Simulation summary

Crystal	Symmetry	System	Method	Result
Ba2Pt5Au5	Pmmm	Hg substituting for Au (next to 2 Au and 4 Pt), 20% Hg	AM05	average DOS within approximately ±0.4 eV of the Fermi level 0.438 states/eV per atom
InCoIrHf	Imm2, orthorhombic	-	BLYP	average DOS within approximately ±0.4 eV of the Fermi level 0.457 states/eV per atom; degree of spin polarisation around EF 27.62 %; maximum spin magnetic moment on a single atom 0.980 Bohr magnetons
Ir7Nb	Fm-3m, cubic	-	HISS	average DOS within approximately ±0.4 eV of the Fermi level 0.516 states/eV per atom
Ga2Pd4ScMg	P4/mmm, tetragonal	-	PBEsol	average DOS within approximately ±0.4 eV of the Fermi level 0.468 states/eV per atom